Computed values

At the r2SCAN+rVV10 level, the Cs2HgO2(101)/PrOBr(001) interface shows a work of separation of 0.165 J/m2, a closest atomic contact across the interface of 3.77 angstrom and an interface dipole (ID) of -0.373 eV.
According to r2SCAN+rVV10, the Na(100)/ThTe(110) interface has a work of separation of 0.636 J/m2, a closest atomic contact across the interface of 3.14 angstrom and a contact potential difference of 0.106 eV.
According to r2SCAN+rVV10, the TiN(100)/CdSnAs2(100) interface (remark: this method failed a lab check: work of separation) has a work of separation of 0.682 J/m2.
At the r2SCAN+rVV10 level, the Y3Ge4(001)/SrMg2As2(0001) interface (remark: this method failed a lab check: work of separation) shows a work of separation of 1.21 J/m2.
At the r2SCAN+rVV10 level, the BAsO4(100)/CdTe(110) interface shows a work of separation of 0.379 J/m2, a closest atomic contact across the interface of 2.40 angstrom and an interface dipole (ID) of -0.310 eV.
According to r2SCAN+rVV10, the TiSi2(010) (Fddd)/TiSi(001) interface has a work of separation of 2.46 J/m2, a closest atomic contact across the interface of 2.26 angstrom and a contact potential difference of 0.511 eV.
According to r2SCAN+rVV10, the NdAlO3(10-14)/SrTiO3(110) interface has a work of separation of 3.27 J/m2, a closest atomic contact across the interface of 1.90 angstrom and an interface dipole (ID) of 0.366 eV.
According to r2SCAN+rVV10, the Ga2AsP(112) [zincblende (110)]/La2Zr2O7(110) interface has a work of separation of 0.845 J/m2, a closest atomic contact across the interface of 1.92 angstrom and an interface dipole (ID) of 1.62 eV.
According to r2SCAN+rVV10, P63mc ZnO(11-20) on Cm AlGa3N4(010) [wurtzite (11-20)] has a work of separation of 3.75 J/m2, a closest atomic contact across the interface of 1.82 angstrom and an interface dipole (ID) of -0.189 eV.
At the r2SCAN+rVV10 level, the Al4C3(0001)/ZnO(0001)A interface shows a work of separation of 2.28 J/m2, a closest atomic contact across the interface of 1.96 angstrom and an interface dipole (ID) of -0.0527 eV.
According to r2SCAN+rVV10, P21/m Pt6Si5(001) on Fm-3m Pd(111) has a work of separation of 4.45 J/m2, a closest atomic contact across the interface of 2.21 angstrom and a contact potential difference of -0.232 eV.
At the r2SCAN+rVV10 level, the Ag(100)/LaOF(001) interface (remark: this method failed a lab check: work of separation) shows a work of separation of 0.546 J/m2.
According to r2SCAN+rVV10, the TiN(100)/TiAlN2(001) [rock salt (100)] interface has a work of separation of 3.88 J/m2, a closest atomic contact across the interface of 2.07 angstrom and a contact potential difference of 1.16 eV.
According to r2SCAN+rVV10, the KCl(100)/SrMg2N2(0001) interface has a work of separation of 0.270 J/m2, a closest atomic contact across the interface of 2.72 angstrom and an interface dipole (ID) of -1.20 eV.
According to r2SCAN+rVV10, the CuGaO2(01-12)/Ba3TiS5(001) interface has a work of separation of 0.844 J/m2, a closest atomic contact across the interface of 2.26 angstrom and an interface dipole (ID) of 0.616 eV.
According to r2SCAN+rVV10, the Al(110)/Si2N2O(110) interface, lattice match 2 (remark: this method failed a lab check: work of separation) has a work of separation of 1.66 J/m2.
At the r2SCAN+rVV10 level, Fm-3m Pd(100) on Pm-3m YMg(100) shows a work of separation of 4.54 J/m2, a closest atomic contact across the interface of 2.74 angstrom and a contact potential difference of 2.20 eV.
According to r2SCAN+rVV10, the Ba3MgNb2O9(11-20)/GaAs(110) interface has a work of separation of 0.953 J/m2, a closest atomic contact across the interface of 1.95 angstrom and an interface dipole (ID) of -1.55 eV.
According to r2SCAN+rVV10, the MoGe2(001)/RuAl(100) interface has a work of separation of 5.70 J/m2, a closest atomic contact across the interface of 2.34 angstrom and a contact potential difference of -0.202 eV.
According to r2SCAN+rVV10, Fm-3m TiN(100) on F-43m BN(100), fit 2 (remark: this method failed a lab check: work of separation) has a work of separation of 2.73 J/m2.
According to r2SCAN+rVV10, the LaCuO2(01-12)/RbI(100) interface has a work of separation of 0.334 J/m2, a closest atomic contact across the interface of 2.85 angstrom and an interface dipole (ID) of 0.450 eV.
According to r2SCAN+rVV10, the SrO(001)/Au(111) interface (remark: this method failed a lab check: a work of adhesion's change between two substrates) has a work of separation of 0.860 J/m2, a work of adhesion (lesser of the work of separation and twice the metal surface energy) of 0.856 J/m2 and a contact angle (CA) of 107 deg.
At the r2SCAN+rVV10 level, the La2O2Se(0001)/rhombohedral Al2O3(0001) interface shows a work of separation of 1.78 J/m2, a closest atomic contact across the interface of 1.79 angstrom and an interface dipole (ID) of -0.868 eV.
According to r2SCAN+rVV10, Fm-3m Cu(111) on P63/mmc LaSeF(10-12), fit 2 (remark: this method failed a lab check: work of separation) has a work of separation of 1.08 J/m2.